First-principles data

A surface F atom (bonded to 2 Hf, and to Zr of the adsorbate; 0.4 Å below the adsorbate-free surface's top heavy atom; F-Hf 2.05 to 2.57 Å, F-adsorbate Zr 2.50 Å) beside intact adsorbed Zr(NMe2)4 on fluorinated m-HfO2(-111) at a coverage of 18.3 F atoms nm⁻² (at a coverage of 0.76/nm²) was studied in PBEsol ΔSCF on r2SCAN+rVV10 geometries (remark: its lab check passed, but had no case like this; the surface is metastable, as it has a lower form; a bond of the surface opens), where its core-level F 1s binding energy (from the vacuum level of the adsorbate-free surface, calibrated to one measured line) equals 692.18 eV.